Simulation summary

Calculations on C on Al's site in α-Al2O3 in R-3c (charge 0, spin 1/2, about C3 symmetry, nucleus: Al with 6 O at 1.83 to 1.97 Å, 2.95 Å from the atom with the most spin, mean of 3 alike) with PBEsol on HSE06 geometries (remark: the isotropic part lacks core polarization) yield a ²⁷Al isotropic hyperfine coupling constant of 7.68 MHz and a b(²⁷Al) = (A_∥ − A_iso)/2 of 0.99 MHz.
Calculations on arsenic replacing nitrogen in w-aluminium nitride (charge +3, spin 1/2, about C1 symmetry, nucleus: Al with 3 N at 1.83 to 1.84 Å and 1 As at 2.53 Å, 2.53 Å from the atom with the most spin) with r2SCAN on HSE06 geometries (remark: the isotropic part lacks core polarization) yield a ²⁷Al isotropic hyperfine coupling constant of 1.52 MHz and a b(²⁷Al) = (A_∥ − A_iso)/2 of 7.24 MHz.